r2SCAN run on CuRuO4 in P2/c finished: energy of formation = -0.9 eV/atom
r2SCAN+rVV10 run on La5SnTe4 in I4/m finished: energy of formation = -1.7 eV/atom
r2SCAN+rVV10 run on Cs2MgSnTe4 in I-42m finished: energy of formation = -0.9 eV/atom
r2SCAN+rVV10 run on Sb4Se3 in R-3m finished: energy of formation = -0.2 eV/atom
r2SCAN run on MgGa5 in P-62m finished: energy of formation = 0.1 eV/atom
r2SCAN+rVV10 run on ZnAlAsS in R3m finished: energy of formation = -0.8 eV/atom
r2SCAN run on Sc3CoC4 in Immm finished: energy of formation = -0.5 eV/atom
r2SCAN+rVV10 run on Cd4ZnTe5 in R3m finished: energy of formation = -0.5 eV/atom
r2SCAN run on orthorhombic MgGeN2 in Pna21 finished: energy of formation = -0.7 eV/atom
PBEsol run on Ir3Ge7 in Im-3m finished: energy of formation = -0.3 eV/atom
r2SCAN run on Ti2MoIn in Fm-3m finished: energy of formation = -0.2 eV/atom
r2SCAN run on Mg2TiIn4 in I4/mmm finished: energy of formation = -0.2 eV/atom
r2SCAN run on thallium bismuth ditelluride in R-3m finished: energy of formation = -0.4 eV/atom
HSE06 run on Sc3SbO7 in Cmcm finished: energy of formation = -3.0 eV/atom
r2SCAN run on SrO3 in Aea2 finished: energy of formation = -1.5 eV/atom
r2SCAN run on Sc3PtAl3Si2 in P-62m finished: energy of formation = -0.9 eV/atom